According to transition-state theory on r²SCAN+rVV10, H2O adsorbed on a full inhibitor layer of (dimethylamino)dimethyl(octyl)silane (bound by SiMe2(nOct)(NMe2) → SiC12H28N* + ½ H2; 1.3 per nm²) on pristine Cu(111) (1.48 nm² cell, gas at 10 Pa) (remark: this method missed its lab check on layers' densities and losses) has a log10 of the equilibrium fractional coverage by the intact molecule at 250 °C, ignoring reactions of -6.8.
According to transition-state theory on rev-vdW-DF2//r²SCAN+rVV10, (cyclopentadienyl)tris(dimethylamido)hafnium adsorbed on a full inhibitor layer of octylphosphonic acid (bound by OctPO3H2 + OH* → PC8H17O3* + H* + H2O; 5.0 per nm²) on OH-terminated amorphous HfO2 (6.7 OH nm⁻²) (1.19 nm² cell, gas at 10 Pa) (remark: not checked against measurements; one patch of a glass that a learned potential made; the reference layer relaxed to a lower form; with estimated vibrations) has a log10 of the equilibrium fractional coverage by the intact molecule at 250 °C, ignoring reactions of -10.6.